a film of InGaAs₂ (100) [zincblende (110)] on monoclinic Ga₂O₃ (100), lattice match 2 was studied in r2SCAN+rVV10, where its work of separation equals 0.393 J/m2, its shortest nearest-neighbor distance across the interface equals 2.43 angstrom and its interface dipole potential step ΔV equals -0.336 eV. I4/mmm KrF2(101) on P63/mmc WSe2(0001), fit 2 was studied in r2SCAN+rVV10 with HSE06 band edges, where its band offset VBM(KrF₂) − VBM(WSe₂) equals -4.02 eV and its band offset CBM(KrF₂) − CBM(WSe₂) equals -0.790 eV. Within r2SCAN, the Gd₃Si₅–CdSe (101̄0) interface is found to have a specific interfacial energy of -0.864 J/m2. Within r2SCAN+rVV10 with HSE06 band edges, the ScAlN₂ (110) [wurtzite (10-10)]/GaAs (110) interface is found to have a band offset VBM(ScAlN₂) − VBM(GaAs) of -1.48 eV and a band offset CBM(ScAlN₂) − CBM(GaAs) of 1.42 eV. a film of MnTiO₃ (101̄4) on Cs₂PbCl₆ (110) was studied in r2SCAN+rVV10, where its work of separation equals 0.499 J/m2, its shortest nearest-neighbor distance across the interface equals 2.34 angstrom and its interface dipole potential step ΔV equals -0.935 eV. Fm-3m Ag(111) on R-3 ZnTiO3(0001) was studied in r2SCAN+rVV10 with HSE06 band edges (remark: this method failed a lab check: a barrier's change between two metals on one substrate), where its n-type barrier height equals 1.77 eV and its p-type barrier height equals 2.99 eV. Within r2SCAN+rVV10, a film of YPd₃ (100) on ZrSiO₄ (110) (remark: this method failed a lab check: work of separation) is found to have a work of separation of 1.24 J/m2. Within r2SCAN+rVV10, Pt(111) on KBr(001) (rock salt structure) (remark: this method failed a lab check: a work of adhesion's change between two substrates) is found to have a work of separation of 0.580 J/m2, a work of adhesion W_ad (at most 2γ_metal) of 0.579 J/m2 and a θ_c of 136 degrees. Within r2SCAN+rVV10, a film of YbIn (110) on BP (110) is found to have a shortest nearest-neighbor distance across the interface of 2.48 angstrom and an interface dipole potential step ΔV of -1.79 eV. the ZnIn₂Se₄ (100)/PbZrO₃ (001) interface was studied in r2SCAN+rVV10 with HSE06 band edges, where its band offset VBM(ZnIn₂Se₄) − VBM(PbZrO₃) equals -0.983 eV and its band offset CBM(ZnIn₂Se₄) − CBM(PbZrO₃) equals -2.70 eV. Within r2SCAN+rVV10, a film of Cu (111) on UO₂F₂ (0001) (remark: this method failed a lab check: work of separation) is found to have a work of separation of 0.482 J/m2. Within r2SCAN+rVV10, a film of GeS (001) on SrZrN₂ (101̄4) is found to have a work of separation of 0.598 J/m2, a shortest nearest-neighbor distance across the interface of 1.87 angstrom and an interface dipole potential step ΔV of 1.86 eV. Within r2SCAN+rVV10 with HSE06 band edges, Fm-3m AgBr(100) on P63/mmc LiO(10-12) is found to have a band offset VBM(AgBr) − VBM(LiO) of 0.549 eV and a band offset CBM(AgBr) − CBM(LiO) of -1.87 eV. Ir (111) deposited on CaO (110) was studied in r2SCAN+rVV10 with HSE06 band edges, where its n-type barrier height equals 2.61 eV. Within r2SCAN+rVV10, a film of TiAl (101) on V₂AlC (0001) is found to have a work of separation of 5.16 J/m2, a shortest nearest-neighbor distance across the interface of 2.72 angstrom and a contact potential across the interface of -0.492 eV. a film of polar orthorhombic ZrO₂ (100) on Ge₂Sb₂Te₅ (0001) was studied in r2SCAN+rVV10, where its work of separation equals 0.298 J/m2, its shortest nearest-neighbor distance across the interface equals 3.08 angstrom and its interface dipole potential step ΔV equals 0.315 eV. Within r2SCAN+rVV10 with HSE06 band edges, TiAl₃ (101)/BaSe (100) (remark: this method failed a lab check: a barrier's change between two metals on one substrate) is found to have an n-type barrier height of 0.310 eV and a p-type barrier height of 2.36 eV. Within r2SCAN with HSE06 band edges, the K–InP (110) interface (remark: this method failed a lab check: a barrier's change between two contacts on one III–V crystal; this method failed a lab check: a barrier's change between two nitrides or other such compounds on Si or Ge) is found to have an n-type barrier height of 0.216 eV and a p-type barrier height of 1.12 eV. a film of LaRh₂ (110) on Cu (110), lattice match 4 was studied in r2SCAN+rVV10, where its work of separation equals 3.19 J/m2, its shortest nearest-neighbor distance across the interface equals 2.41 angstrom and its contact potential across the interface equals -0.668 eV. monolayer WSi2N4 on PtTe2 was studied in r2SCAN+rVV10, where its work of separation without relaxation equals 0.274 J/m2, its interfacial separation d_int equals 3.54 angstrom, its contact work function equals 4.42 eV and its shift of the vacuum level caused by the 2D overlayer equals -0.184 eV. Within r2SCAN+rVV10 with HSE06 band edges, the CaNb₂O₆ (010)/SiC (110) [F4̄3m] interface is found to have a band offset VBM(CaNb₂O₆) − VBM(SiC) of -2.99 eV and a band offset CBM(CaNb₂O₆) − CBM(SiC) of 0.0745 eV. Within r2SCAN+rVV10 with HSE06 band edges, the BiCuS₂ (001)/InP (100) interface is found to have a band offset VBM(BiCuS₂) − VBM(InP) of -0.122 eV and a band offset CBM(BiCuS₂) − CBM(InP) of -0.302 eV. Within r2SCAN with HSE06 band edges, the Yb₃Si₅–BeTe (001) interface (remark: this method failed a lab check: a barrier's change between two contacts on one III–V crystal; this method failed a lab check: a barrier's change between two nitrides or other such compounds on Si or Ge) is found to have an n-type barrier height of 1.43 eV and a p-type barrier height of 0.979 eV. Co₂Si (001)/Nb₂O₅ (100) was studied in r2SCAN+rVV10 with HSE06 band edges (remark: this method failed a lab check: a barrier's change between two metals on one substrate), where its n-type barrier height equals 0.270 eV and its p-type barrier height equals 3.84 eV. CoSi₂ (110)/RuTe₂ (110) was studied in r2SCAN+rVV10 with HSE06 band edges (remark: this method failed a lab check: a barrier's change between two metals on one substrate), where its n-type barrier height equals -0.356 eV and its p-type barrier height equals 1.06 eV. Within an optimally tuned hybrid (PBE-based), AlGeTe₃ (space group No. 162) is found to have an optimally tuned short-range exact-exchange fraction of 28.8 % and a quadratic spread of the Wannier function used to tune the functional of 3.18 Å². a film of Ca₄Bi₂O (001) on SnO₂ (100) was studied in r2SCAN+rVV10, where its work of separation equals 1.42 J/m2, its shortest nearest-neighbor distance across the interface equals 2.15 angstrom and its interface dipole potential step ΔV equals -2.30 eV. Within r2SCAN+rVV10, a film of Zr (0001) on InTe (111) is found to have a work of separation of 2.40 J/m2, a shortest nearest-neighbor distance across the interface of 2.80 angstrom and a contact potential across the interface of -0.704 eV. a film of Zr₂Ni (110) on MoSe₂ (0001) was studied in r2SCAN+rVV10 (remark: this method failed a lab check: work of separation), where its work of separation equals 1.52 J/m2. Within r2SCAN+rVV10, a film of Ag (100) on HfPdSn (110), lattice match 2 is found to have a shortest nearest-neighbor distance across the interface of 2.66 angstrom and an interface dipole potential step ΔV of -0.00648 eV. a film of CoAl (110) on CuAlTe₂ (110) was studied in r2SCAN+rVV10 (remark: this method failed a lab check: work of separation), where its work of separation equals 1.75 J/m2. B2AsP (space group I-42d) was studied in r2SCAN+rVV10, where its mean atomic volume equals 13 Å³ per atom.